{"compound": "Mo substituting for Ru at the coincidence interface of RuAl(110) with Si-terminated 3C-SiC(111)", "system": "one solute atom per 1.64 nm², matched at 13:20 surface cells, rotated by 16.1°, SiC strained by 0.8% and -1.3%", "method": "PBEsol", "remark": "the same calculation in r2SCAN missed its lab check; an idealized interface, with no sites tried inside the SiC; includes a transfer of charge that parted faces wouldn't have", "Rice-Wang change in the work of separation per solute atom (negative if embrittling) (solute on the SiC fracture surface) [eV]": 1.35}
{"compound": "Mo(PF3)5 adsorbed on the Mo/N-terminated (001) surface of β-Mo2N", "method": "rev-vdW-DF2", "remark": "some starts fell apart, so it may be short-lived", "shortest bond from adsorbate Mo to surface Mo [Å]": 3.39, "shortest bond from adsorbate F to surface Mo [Å]": 2.27, "longest Mo-P bond length within the adsorbate [Å]": 2.34, "longest F-P bond length within the adsorbate [Å]": 1.68}
{"compound": "reaction Co(iPr-amd)2* → Co(CH3CH(CH3)NC(CH2)NCH(CH3)CH3)(iPr-amd)* + H* on Co/Si-terminated CoSi2(110)", "system": "iPr-amd: N,N'-diisopropylacetamidinate", "method": "rev-vdW-DF2", "remark": "the barrier may be far too high, as the path may not begin at the reactant's lowest pose", "C-H distance in the transition state (breaking bond) [Å]": 1.48, "magnitude of the transition state's imaginary frequency (rigid slab) [cm-1]": 858, "net Bader charge on the adsorbate in the transition state [e]": -0.73, "zero-point correction to the forward barrier [eV]": -0.12}
{"compound": "dissociation of adsorbed cyclo[CCCH2CH2CHCHCH2CH2] into cyclo[CCCH2CH2CCHCH2CH2]* and H* on Ir(100)", "method": "harmonic transition-state theory on optB88-vdW//rev-vdW-DF2", "remark": "the same calculation in rev-vdW-DF2 missed its lab check on barriers", "log10 of the forward rate constant in s⁻¹ (200 °C)": 11.2, "log10 of the forward rate constant in s⁻¹ (300 °C)": 11.6, "log10 of the forward rate constant in s⁻¹ (400 °C)": 11.8, "log10 of the backward rate constant in s⁻¹ (300 °C, per site at unit coverages)": 7.0}
{"compound": "β-Si3N4(0001) with 6.0 NH2 and 6.0 NH per nm²", "system": "etch step (*N)2SiF2 + HCl(g) → (*N)SiClF2 + *NH (HCl breaking the Si-N back bond; once the site has reacted with 1 HF; the site also has a dative bond to *NH2), 1.50 nm² cell", "method": "transition-state theory on HSE06-D3(BJ)//r2SCAN+rVV10", "remark": "r2SCAN+rVV10 missed its lab check on barriers; a higher saddle may lie on the way; a lower path may exist", "log10 of the rate of crossing the barrier in s⁻¹ (from the gas at 1 Torr, per free site, 250 °C)": -17.3, "log10 of the rate of crossing the barrier in s⁻¹ (from the gas at 1 Torr, per free site, 600 °C)": -9.5, "log10 of the rate constant of crossing the barrier in s⁻¹ (from the adsorbed state, 25 °C)": -37.7, "log10 of the rate constant of crossing the barrier in s⁻¹ (from the adsorbed state, 250 °C)": -16.2, "log10 of the rate constant of crossing the barrier in s⁻¹ (from the adsorbed state, 600 °C)": -4.7}
{"compound": "wurtzite zinc(II) oxide", "space_group": "P63mc, no. 186", "system": "copper–silicon complex (Cu_Zn–Si_Zn), charge +2, C1 symmetry, local vibrational mode: the 3rd highest of 4, mainly a stretch of O-Si", "method": "RPBE at r2SCAN's lattice", "remark": "its lab check passed, but had no case like this", "harmonic wavenumber [cm-1]": 804}
{"compound": "gaseous TaFCl2", "system": "name: dichlorofluorotantalum", "method": "binary-encounter-Bethe (BEB) theory on G0W0 levels//ωB97X-D3(BJ)", "remark": "not checked against measurements; a ground state's spin is unsure; spin-contaminated", "electron-impact ionization rate coefficient (Maxwellian electrons, kT = 2 eV) [m³/s]": 6.8e-16, "electron-impact ionization rate coefficient (Maxwellian electrons, kT = 3 eV) [m³/s]": 4e-15, "electron-impact ionization rate coefficient (Maxwellian electrons, kT = 5 eV) [m³/s]": 2.1e-14, "electron-impact ionization rate coefficient (Maxwellian electrons, kT = 10 eV) [m³/s]": 9.6e-14}
{"compound": "monoclinic zirconium dioxide", "space_group": "P21/c, no. 14", "system": "calcium–hydrogen complex (Ca_Zr–H_i), charge 0, spin 1/2, about C1 symmetry, nucleus: Zr with 7 O at 2.09 to 2.17 Å, 2.09 Å from the atom with the most spin", "method": "HSE06", "remark": "this charge is never the stable one; the isotropic part is numerically unsure by about 3 MHz; the isotropic part lacks core polarization", "isotropic ⁹¹Zr hyperfine coupling a [MHz]": 13.0}
{"compound": "bare InP(110)", "system": "etch step *InF + F2(g) → *InF-F + F (on 1 P), where F is shared with In (F2 splitting its F-F bond; once the site has reacted with 1 F2), 1.47 nm² cell", "method": "HSE06-D3(BJ)//r2SCAN+rVV10", "remark": "not checked against measurements", "adsorption energy before reaction (negative if bound) [eV]": -0.01, "reaction energy (from the separated reactants to the product) [eV]": -5.73}
{"compound": "cubic ordered Ga0.75Al0.25P", "space_group": "P-43m, no. 215", "system": "substitutional cerium impurity at the gallium site (Ce_Ga), chemically ordered alloy", "method": "DD-RSH-CAM", "remark": "not checked against measurements", "only stable charge [e]": 0.00}
{"compound": "the aqueous cleavage of the Si-As bond of SiH2(OH)-AsH2 (a cluster model of arsenic-doped silicon) by acid hydrolysis with H3O⁺", "system": "3 further explicit waters, etchant at 1 mol/L, associative path", "method": "ωB97M-V/SMD//B3LYP-D4", "remark": "this method missed its lab check; no saddle was found, so a constrained structure stands in for it; probably too high, as the hydronium must stay beside the bond", "electronic energy of the second transition state relative to the separated reactants (Si-O forms) [kJ/mol]": 17.9}
{"compound": "amorphous SiC:H with a hydrogen content of 42 at.% (simulation cell Si40C44H60)", "system": "reaction Si-H + HBr → Si-Br + H2 of one molecule with one Si-H bond, scissile bond 1.5 Å, one site picked for a low-lying TS, Si reaction center bound to 1 H and 3 C, departing H bound to 1 Si", "method": "r2SCAN on r2SCAN+rVV10 geometries", "remark": "barely checked against measurements; the glass is a bond-switching model; probably about 0.2 eV too low, to judge by coupled cluster on molecules", "transition-state energy (relative to the free gas and the empty glass) [eV]": 0.78}
{"compound": "bare (100)-oriented copper surface", "system": "Mo atom (in C5MoO5; bonded to 5 C, and to 4 Cu of the surface) of reacted Mo(CO)6 (split into C5MoO5 (on Cu) and CO (on Cu)), adsorbed at an areal density of 0.99/nm²", "method": "PBEsol ΔSCF on r2SCAN+rVV10 geometries", "remark": "its lab check passed, but had no case like this; its calibration, in a metal, may not carry over; other products may be lower; less sure for a transition metal in a compound", "core-level Mo 3d5/2 binding energy (from the Fermi level, calibrated to one measured line) [eV]": 227.93}
{"compound": "a-In-Zn-O (cation ratio In:Zn = 5:1)", "system": "In atom (bonded to 5 O; to 6 O without the defect; 3.76 Å from the defect) at an O vacancy (charge +2; the missing O was bonded to 2 In and 1 Zn; nearest metals Zn at 2.1 Å, In at 2.5 Å, In at 2.5 Å, Zn at 2.6 Å and In at 3.4 Å)", "method": "HSE06 on r2SCAN geometries", "remark": "such values missed their lab check, which had only other elements; a learned potential made the glass", "quadrupole coupling C_Q of ¹¹⁵In [MHz]": 251}
{"compound": "α-gallium(III) nitride", "system": "platinum at an interstitial site (Pt_i), charge +1, spin 1/2, about C1 symmetry, nucleus: Ga with 4 N at 1.92 to 1.98 Å and 1 Pt at 2.65 Å, 2.65 Å from the atom with the most spin", "method": "HSE06", "net spin on the atom (in its Voronoi cell) [electrons]": -0.001, "net s spin on the atom (in its PAW sphere) [electrons]": -0.001, "net p spin on the atom (in its PAW sphere) [electrons]": -0.003, "net d spin on the atom (in its PAW sphere) [electrons]": 0.002}
{"compound": "gas-phase proton-transfer reaction Hf(CH3O)4 + HI → Hf(CH3O)3I + CH3OH", "method": "ωB97X-D3(BJ)", "Hf-O distance (reacting bond in the first reactant) [Å]": 1.93, "Hf-O Mayer bond order (reacting bond in the first reactant)": 0.98, "Hirshfeld charge on the Hf in the first reactant [e]": 0.88, "H-I distance (reacting bond in the second reactant) [Å]": 1.61, "H-I Mayer bond order (reacting bond in the second reactant)": 0.99}